First-principles data

1. MgZrSb2 [P-3m1]: vdW-DF-cx electronic DOS in a window of about ±0.4 eV centered on the Fermi energy 0.365 states/eV per atom
2. monoclinic Ga₆ZnCa₂ [C2/m, monoclinic]: SG4 electronic DOS in a window of about ±0.4 eV centered on the Fermi energy 0.336 states/eV per atom
3. hexagonal Zn₃YMg₃ [P6₃/m, hexagonal], neutral antisite Mg on the Y sublattice (MgY), 28-atom cell: SOGGA electronic DOS in a window of about ±0.4 eV centered on the Fermi energy 0.406 states/eV per atom
4. cubic rubidium hexachlorotechnetate(IV) (Rb₂TcCl₆) [Fm3̄m, cubic], neutral missing Tc atom (VTc), 36-atom cell: GGA-PBEsol electronic DOS in a window of about ±0.4 eV centered on the Fermi energy 0.750 states/eV per atom
5. orthorhombic Mo₂W₃Ta₃ [Amm2, orthorhombic]: SOGGA electronic DOS in a window of about ±0.4 eV centered on the Fermi energy 0.591 states/eV per atom
6. CoPt8 [I4/mmm]: r²SCAN electronic DOS in a window of about ±0.4 eV centered on the Fermi energy 0.989 states/eV per atom, spin polarization P close to the Fermi level -13.40 %, maximum site-projected spin moment 2.299 μ_B
7. orthorhombic MoW₂SnS₈ [Pmm2, orthorhombic], Ta on the W site (TaW) (site 1 of 2), 1 in 4: TM electronic DOS in a window of about ±0.4 eV centered on the Fermi energy 0.305 states/eV per atom
8. V5GaB2 [I4/mcm], neutral H interstitial, 32-atom cell: r2SCAN+SOC electronic DOS in a window of about ±0.4 eV centered on the Fermi energy 0.523 states/eV per atom
9. Ba2ScP2 [C2/c], neutral N interstitial, 30-atom cell: GGA-PBEsol electronic DOS in a window of about ±0.4 eV centered on the Fermi energy 0.554 states/eV per atom
10. Ba3Ga2 [P4/mbm], neutral H interstitial, 40-atom cell: SOGGA electronic DOS in a window of about ±0.4 eV centered on the Fermi energy 1.200 states/eV per atom
11. CuMo15N16 [P3m1]: vdW-DF3-opt1 electronic DOS in a window of about ±0.4 eV centered on the Fermi energy 0.426 states/eV per atom
12. hexagonal Sn₃Zr₅ [P6₃/mcm, hexagonal]: GGA-PBEsol electronic DOS in a window of about ±0.4 eV centered on the Fermi energy 0.643 states/eV per atom
13. rhombohedral Co₁₂LaB₆ [R3̄m, rhombohedral], neutral H interstitial defect (Hᵢ), 38-atom cell: MGGAC electronic DOS in a window of about ±0.4 eV centered on the Fermi energy 0.567 states/eV per atom, spin polarization P close to the Fermi level -27.39 %, total spin moment per cell 19.71 μ_B, maximum site-projected spin moment 1.489 μ_B
14. monoclinic HfLaBa₂O₆ [C2/m, monoclinic], Zr on the Hf site (ZrHf), 1 in 4: r²SCAN electronic DOS in a window of about ±0.4 eV centered on the Fermi energy 0.877 states/eV per atom
15. monoclinic Sn₄Cu₂Ni [C2/m, monoclinic]: GGA-PBEsol electronic DOS in a window of about ±0.4 eV centered on the Fermi energy 0.398 states/eV per atom
16. rhombohedral Nb₂ZrN₃ [R32, rhombohedral], neutral C interstitial defect (Cᵢ), 48-atom cell: AM05 electronic DOS in a window of about ±0.4 eV centered on the Fermi energy 0.328 states/eV per atom
17. Hf2Zr3C5 [C2/m], N substituting for C (next to 4 Hf and 2 Zr), 1 in 15: r²SCAN electronic DOS in a window of about ±0.4 eV centered on the Fermi energy 0.133 states/eV per atom
18. hexagonal BiInSc₄N₂ [P6̄m2, hexagonal], neutral missing In atom (VIn), 32-atom cell: LDA electronic DOS in a window of about ±0.4 eV centered on the Fermi energy 0.537 states/eV per atom
19. rhombohedral AlZnAg₂Sc₄ [R3̄m, rhombohedral], neutral missing Al atom (VAl), 32-atom cell: HSE electronic DOS in a window of about ±0.4 eV centered on the Fermi energy 0.588 states/eV per atom
20. Ba2Y4Se5S [C2/m]: r²SCAN electronic DOS in a window of about ±0.4 eV centered on the Fermi energy 0.371 states/eV per atom, enthalpy of mixing ΔH_mix from the P3̄m1 end members BaY₂S₃ and BaY₂Se₃ -4.630 meV atom⁻¹
21. orthorhombic ZnMg₄Sr [Pmma, orthorhombic], neutral missing Sr atom (VSr), 48-atom cell: GGA-PBEsol electronic DOS in a window of about ±0.4 eV centered on the Fermi energy 0.495 states/eV per atom
22. cubic MoW₂Nb [Fm3̄m, cubic], Ta on the Nb site (TaNb), 6.25% Ta: r²SCAN electronic DOS in a window of about ±0.4 eV centered on the Fermi energy 0.492 states/eV per atom
23. tetragonal Ir₄Y₂GeSi₃ [P4̄m2, tetragonal], neutral B interstitial defect (Bᵢ), 30-atom cell: HISS electronic DOS in a window of about ±0.4 eV centered on the Fermi energy 0.285 states/eV per atom
24. La14InSn [P4/mmm]: vdW-DF2 electronic DOS in a window of about ±0.4 eV centered on the Fermi energy 1.466 states/eV per atom